Simulation summary

| Crystal | Symmetry | Case | Functional | Remark | Result |
|---|---|---|---|---|---|
| GaAl<sub>3</sub>P<sub>4</sub> | P-43m, #215 | platinum in an interstitial position, ordered phase of the alloy, optimal growth conditions for incorporation, Pt chemical potential -1.29 eV relative to its elemental reference | r²SCAN with HSE06 band edges | a lower state may be missing; the defect may not keep this charge in a larger cell; not checked against measurements | formation energy in the -1 charge state with the Fermi level at the valence band maximum 5.17 eV; formation energy in the -2 charge state with the Fermi level at the valence band maximum 7.85 eV |
| low quartz SiO<sub>2</sub>(10-10) with 7.6 vicinal silanols per square nanometre | - | etch step (*O)2SiF2 + HF(g) → (*O)SiF3 + *OH (HF breaking the Si-O back bond, with a neighbouring group of the surface as the proton's relay; once the site has reacted with 1 HF), supercell cross-section 1.31 nm² | r²SCAN+rVV10 | charges from the smooth valence density | net atomic charge of the reacting Si in the TS from Bader analysis 3.29 e; net atomic charge of the reacting F in the TS from Bader analysis -0.84 e |
| V_Si near the SiO<sub>2</sub>/4H-SiC(1-100) interface | - | 4-fold C-coordinated site in 4H-SiC, 3.8 Å away from interface 2 | hybrid DFT (HSE06) | one site in one model | net spin magnetic moment in charge state -3 1 μ_B; smallest C-C interatomic distance across the vacant site (charge state -3) 3.36 angstrom; maximum on-site spin moment from Hirshfeld partitioning, on C, charge state -3 0.54 μ_B |
| adsorbate-free Ge(100) with tilted dimers in a p(2×2) arrangement | - | gain peak (mostly the rock of CH3 bonded to N) in the infrared difference spectrum (after less before, reacting groups only, field normal to the surface, 20 cm-1 line width) of the step SiMe3(NMe2) → SiMe3* + NMe2*, supercell cross-section 1.3 nm² | r²SCAN+rVV10 | not checked against measurements; the product may have lower forms | IR intensity gain per cell, expressed as a single line of equal peak height 2.0 km/mol |
| CoCl2(10-14) with one added CoCl2 unit | - | reaction Co(HCOO)2* → Co(HCOO)2(g) at the added Co atom (originally bonded to 4 Cl), 1.49 nm² cell | r²SCAN+rVV10 | not checked against measurements | energy required for desorption of the etch product 2.16 eV |
| adsorbate-free Si(100) with tilted dimers in a p(2×2) arrangement | - | band of the C-H stretch of CH3 bonded to N (mixed with the antisymmetric C-H stretch of CH3 bonded to N; the higher in wavenumber of 2 such; one mode per cell) at the reacting site after the step HfCp(NMe2)3 → Hf(C5H5)(NMe2)2* + NMe2*, supercell cross-section 1.2 nm² | rev-vdW-DF2 | not checked against measurements; the product may have lower forms | IR band intensity per simulation cell (electric field along the surface normal) 25 km/mol |
| Mg diffusion along the Σ5 (210)[001] symmetric tilt grain boundary in fcc Ir | - | - | RPBE | the same calculation in r2SCAN missed its lab check | diffusion barrier of the Mg_IrV_Ir pair along [001] 2.11 eV; diffusion barrier of the Mg_IrV_Ir pair along [1-20] 2.37 eV; activation energy for migration of the Mg interstitial or interstitialcy along [001] 1.69 eV; activation energy for migration of the Mg interstitial or interstitialcy along [1-20] 1.98 eV |
| fluorinated wurtzite-phase ZnO(10-10) carrying 11.9 F/nm² | - | surface Zn atom (bonded to 2 F and O, and to I of the adsorbate; 1.3 Å below the adsorbate-free surface's top heavy atom) beside reacted SiH2I2 (split into FH2ISi (with F from the slab, with no bond to the surface) and I (on Zn)), coverage 0.75 × 10¹⁴ cm⁻² | r²SCAN ΔSCF on r²SCAN+rVV10 geometries | its lab check passed, but had no case like this; the surface is metastable, as it has a lower form; its calibration, in a metal, may not carry over; other products may be lower | BE(Zn 2p3/2) relative to E<sub>vac</sub> of the surface prior to adsorption (single-line experimental calibration) 1028.65 eV |
| elementary step Ru(C2H5)F4* + H* → RuF4* + C2H6* on Al/Ru-terminated RuAl(110) | - | - | optB88-vdW//rev-vdW-DF2 | the same calculation in rev-vdW-DF2 missed its lab check; only an estimate, as no saddle converged | activation energy relative to the separately adsorbed reactants 1.96 eV |
| beta-Ga2O3 | C2/m | C on O's site next to Zr on Ga's site, in its lowest form at each charge | DD-r²SCAN | not checked against measurements | relaxation volume (charge state -1, electron reservoir at the VBM) 17.7 Å³; ΔV<sub>rel</sub> (q = -1, E<sub>F</sub> = E<sub>C</sub>) 10.5 Å³; ∂E^f/∂ε<sub>biax</sub>, (001) plane, tensile ε > 0, q = -1, E<sub>F</sub> = VBM -334 meV/%; dE^f/dε under [100] uniaxial tension, charge state -1, E<sub>F</sub> = E<sub>V</sub> -85 meV/% |
| initially bare Cu(111), then modified (added H: 27.3 per nm²) | - | recoil ejection of H from the surface, kick along the outward normal to the H atom, which has 3 H-Cu bonds to the surface and is outermost, 0.66 nm² cell at 0 K, one trajectory after a recoil of 2.684 eV | r²SCAN molecular dynamics | may be off, as the trajectory didn't conserve energy well | net upward shift of the hydrogen atom 2.45 fs into the trajectory 0.54 angstrom; net upward shift of the hydrogen atom 5.42 fs into the trajectory 1.06 angstrom; net upward shift of the hydrogen atom 9.63 fs into the trajectory 1.57 angstrom; net upward shift of the hydrogen atom 15.15 fs into the trajectory 2.05 angstrom; net upward shift of the hydrogen atom 21.57 fs into the trajectory 2.51 angstrom |
| F-terminated α-Al<sub>2</sub>O<sub>3</sub>(0001) (10.2 F/nm²) | - | reaction Al* + 3 F* + PEt3(g) → Al vacancy + AlF3(PEt3)(g) at a top Al atom (originally bonded to 3 F and 3 O), 1.37 nm² supercell with the surface rebuilt | ωB97M-V//r²SCAN+rVV10 | not checked against measurements; the surface has many rebuilt forms, and lower ones may exist | energy of the overall reaction per atom removed 3.01 eV |
| AlN | - | hydrogen-magnesium pair (H<sub>i</sub>–Mg<sub>Al</sub>), charge -1, spin 1/2, about Cs symmetry, nucleus: Al with 4 N at 1.84 to 1.91 Å, 3.9 Å from the atom with the most spin, mean of 2 alike | r²SCAN on HSE06 geometries | this charge is never the stable one; the isotropic part lacks core polarization | isotropic hyperfine parameter a for ²⁷Al 45.4 MHz; ²⁷Al anisotropic hyperfine constant b (A∥ = a + 2b) 4.02 MHz |
| gaseous Al(OH)(Me-amd)2⁺ | - | doublet, cation of: bis(N,N'-dimethylacetamidinato)(hydroxo)aluminium | ωB97X-D3(BJ) | - | Hirshfeld charge on Al 0.53 e; Hirshfeld (stockholder) charge of coordinated OH -0.26 e; least positive Hirshfeld charge on one N,N'-dimethylacetamidinato ligand 0.06 e; most positive Hirshfeld charge on one N,N'-dimethylacetamidinato ligand 0.67 e; Hirshfeld spin on Al 0.02; Hirshfeld spin on the coordinated OH group 0.01 |
| amorphous phase of In-Ga-Zn-O with 3:2:1 cation stoichiometry | - | In atom (bonded to 5 O; to 6 O without the defect; 3.59 Å from the defect) at an O vacancy with one H 3.5 Å away (charge -1; as H on metal; the missing O was bonded to 1 Ga and 3 Zn; the metals nearest to the vacant site are Zn at 1.5 Å, Ga at 1.7 Å, Zn at 2.0 Å, In at 3.3 Å and Ga at 3.5 Å) | HSE06 on r²SCAN geometries | such values missed their lab check, which had only other elements; a learned potential made the glass; metals trap two of the electrons, and in HSE06 such forms are almost never as stable as charge +1; the sign means little, as η is near 1 | ¹¹⁵In C_Q -371 MHz |
| m-HfO<sub>2</sub> | - | tin-sulfur pair (Sn<sub>Hf</sub>–S<sub>O</sub>), charge +1, spin 1/2, on the O site with 3 Hf at a mean 2.08 Å, about C1 symmetry, nucleus: Hf with 6 O at 2.06 to 2.18 Å and 1 S at 2.48 Å, 2.48 Å from the atom with the most spin | PBEsol on HSE06 geometries | this charge is never the stable one; the isotropic part lacks core polarization | A<sub>iso</sub>(¹⁷⁷Hf) -6.91 MHz; dipolar ¹⁷⁷Hf hyperfine coupling constant T (A∥ = a<sub>iso</sub> + 2T) -0.47 MHz |
| O interstitial near the amorphous HfO<sub>2</sub>/amorphous InGaZnO<sub>4</sub> interface | - | d = 6.9 Å from interface 2 (a-InGaZnO<sub>4</sub> side), In_1O_1Zn_1 neighbour shell at q = 0, Ga_1Zn_3 at q = -2 | TASK | one site in one model; a metastable level in HSE06; includes a wider rearrangement of the stack; the same calculation in HSE06 missed its lab check | Fermi level above the amorphous InGaZnO<sub>4</sub> VBM at which charge states 0 and -1 have equal formation energy 1.35 eV |
| gas-phase dissociative ionization e⁻ + Hf(OMe)4(thf) → Hf(OMe)4⁺ + THF + 2 e⁻ | - | thf: tetrahydrofuran | B2GP-PLYP-D3(BJ)//ωB97X-D3(BJ) | not checked against measurements | 0 K thermochemical limit for the reaction 9.78 eV |
| reaction Rh(CH2CHCH2)(CO)2* → Rh(CH2CHCH2)(CO)* + CO* on Si-terminated MnP-type RhSi(011) (axes b < a < c) precovered with 3.8 N(CH3)2 per nm² | - | cell cross-section 1.58 nm^2 | r²SCAN+rVV10//rev-vdW-DF2 | the same calculation in rev-vdW-DF2 missed its lab check on clean surfaces' barriers | E<sub>TS</sub> − E<sub>IS</sub>, with the adsorbed reactant as initial state 1.00 eV; E<sub>TS</sub> relative to the gas-phase reactant -1.61 eV |
| MgAl<sub>2</sub>O<sub>4</sub> spinel | Fd-3m, #227 | cadmium substitutional on magnesium, best-case growth conditions for incorporation, μ_Cd = 0 eV and μ_Mg = -3.73 eV with the elemental standard states as zero | r²SCAN with HSE06 band edges + a polaron self-interaction correction | not checked against measurements | formation energy in the +1 charge state with the Fermi level at the valence band maximum -0.51 eV |
| amorphous In-Zn oxide (In:Zn = 2:1) | - | In atom (bonded to 5 O; 3.52 Å from the defect) at an O vacancy holding one H (charge -1; as H on metal; the missing O was bonded to 3 In; nearest metals In at 1.8 Å, In at 2.0 Å, In at 3.0 Å, In at 3.5 Å and Zn at 3.5 Å) | DFT (r2SCAN) | such values missed their lab check, which had only other elements; a learned potential made the glass; it may ionize in a larger cell; metals trap two of the electrons, and in HSE06 such forms are almost never as stable as charge +1; includes a lasting rearrangement of the glass | ¹¹⁵In C_Q -184 MHz; η (EFG) 0.21 |
| luzonite Ga<sub>3</sub>AlAs<sub>4</sub> | - | phosphorus substitutional on aluminum, alloy with an ordered atomic arrangement | G0W0@r²SCAN + r²SCAN relaxation energies | not converged with the cell's size; not checked against measurements | (+/2+) charge transition level above the VBM 0.85 eV; (0/+) charge transition level above the VBM 1.04 eV |
| cubic Y<sub>2</sub>O<sub>3</sub> | Ia-3, #206 | hydrogen-nitrogen pair (H<sub>i</sub>–N<sub>O</sub>), charge -1, spin 1/2, about C1 symmetry, nucleus: Y with 6 O at 2.24 to 2.39 Å, 3.78 Å from the atom with the most spin | r²SCAN on HSE06 geometries | this charge is never the stable one | spin-up minus spin-down electron count in the atom's Voronoi cell 0.139 electrons |
| epi-Si<sub>0.5</sub>Ge<sub>0.5</sub> on (001) Si with no strain relaxation | - | Ge atom (bonded to 1 Si at 2.42 Å and 2 Ge at 2.45 to 2.60 Å; 2.0 Å from the defect's centre; 4.9 Å into the Si0.5Ge0.5 from the interface) at a Si vacancy (charge 0; 3.5 Å into the Si0.5Ge0.5 from the interface) in a stack | PBEsol ΔSCF on HSE06 geometries | atoms' shifts narrowly missed their lab check; one small model of the interface | XPS binding-energy shift of Ge 2p from the same atom's defect-free value -0.19 eV; Ge 2p binding-energy shift excluding final-state screening, vs. the same atom with no defect 0.06 eV; final-state (screening) contribution to the Ge 2p binding energy shift relative to the same atom in the defect-free structure -0.25 eV |
| amorphous phase of In-Ga-Zn-O with 2:1:3 cation stoichiometry | - | O atom (neighbours Zn at 1.91 Å (which has 4 O), In at 2.06 Å (5 O), In at 2.14 Å (4 O); 3.15 Å from the defect) at an O vacancy (charge 0; the missing O was bonded to 1 In and 3 Zn; nearest metals In at 1.4 Å, Zn at 1.9 Å, Zn at 2.0 Å, Zn at 2.2 Å and Zn at 3.2 Å) | LAK ΔSCF on r²SCAN geometries | not checked against measurements; a learned potential made the glass | ΔBE(O 1s) relative to the O mean in the defect-free film -0.34 eV |
| adsorbate-free Mo(110) | - | band of the antisymmetric deformation of CH3 bonded to three Mo (the higher in wavenumber of 2 such; one mode per cell) at the reacting site after the step OMe* → O* + CH3* (earlier: OMe is adsorbed alone), supercell cross-section 1.1 nm² | rev-vdW-DF2 | such values missed their lab check in r2SCAN+rVV10; the product may have lower forms | harmonic vibrational wavenumber ν̃ 1357 cm-1 |
| aqueous WO<sub>2</sub>(OH)-OWO<sub>2</sub>OH + H<sub>2</sub>O<sub>2</sub> reaction (W–O cleaved, etchant O–O bond preserved, WO<sub>3</sub> cluster model) | - | with 3 extra explicit water molecules and 1 M etchant, route where the new group first attaches to the metal | r²SCAN-D4/SMD//B3LYP-D4 | this method missed its lab check; the change with temperature is unreliable; the metal has fewer neighbors than in many solids, so may react far more easily than its film; the metal may hold too few waters; ωB97M-V's barriers on metals are below measured ones; forms with a further bridge, which can be much lower, were left out | common logarithm of the transition-state theory (TST) rate per bond per second in 1 molar etchant at 80 °C 5.4 |
| Sc-terminated ScSi(010) slab with H substituted at one Sc site 2.6 Å below the surface | - | axes c < a < b, H sits at the side of the vacancy, whose formation is included | rev-vdW-DF2 | this method missed its lab check on pure metals; run without spin, though it may be magnetic | H-for-Sc substitution energy vs. ½ H<sub>2</sub>(g) and bulk Sc 2.98 eV; segregation energy E<sub>seg</sub> with respect to the same type of site at a depth of 4.8 Å (negative if this site is favoured) -0.11 eV |
| HfZrO<sub>4</sub> | Pc, #7 | sulfur substitutional on oxygen, polar orthorhombic phase, Hf and Zr in alternate (001) planes, charge -1, spin 1/2, on the O site with 1 Hf and 2 Zr at a mean 2.11 Å, about C1 symmetry, nucleus: Hf with 7 O at 2.03 to 2.27 Å, 3.42 Å from the atom with the most spin | r²SCAN on HSE06 geometries | hardly checked against measurements for such a metal; the isotropic part lacks core polarization | A<sub>iso</sub>(¹⁷⁷Hf) 5.78 MHz; dipolar ¹⁷⁷Hf hyperfine coupling constant T (A∥ = a<sub>iso</sub> + 2T) -0.38 MHz |
| amorphous-phase GeO<sub>2</sub> | - | reaction Ge-O + NH3 → Ge-NH2 + H-O of one molecule with one Ge-O bond, one bond chosen for product stability, 1.76 Å long, coordination 4 O at the attacked Ge and 2 Ge at the leaving O, angle at that O 142° | r²SCAN on r²SCAN+rVV10 geometries | the same calculation in r2SCAN+rVV10 missed its lab check on reaction energies; a learned potential made the glass | energy change on reaction, starting from the free gas and the gas-free glass (negative when favoured) -0.62 eV |
| TaN | P-62m, #189 | mode I cleavage on (10-10), ε-phase structure, with a stepped cut in a cell of 2.91 × 10.40 Å | DFT (r2SCAN) | not checked against measurements; r2SCAN probably overstates the clean faces' magnetism; may depend on the slab's thickness | relaxed cleavage energy (sum over both faces, most stable structure found in r2SCAN) 6.42 J/m2 |
| aqueous-phase Si–F scission of Si(OH)<sub>3</sub>-F by H<sub>3</sub>PO<sub>4</sub> | - | associative attack at 1 molar etchant, with 3 more water molecules included explicitly | r²SCAN-D4/SMD//B3LYP-D4 | this method missed its lab check | G(adduct intermediate) − G(separated reactants) at 25 °C 11.8 kJ mol⁻¹ |